First-principles data

Calculations on FeCoP (Pnma) with DFT-r2SCAN yield an rms electron velocity at the Fermi level of 2.94 10⁵ m/s and a majority-spin plasma frequency squared minus minority-spin plasma frequency squared of 2.6 eV².
With r2SCAN+rVV10, we obtain for ordered Na0.5Li0.5Cl (Pmc21) a cell volume per atom of 24.0 A^3/atom.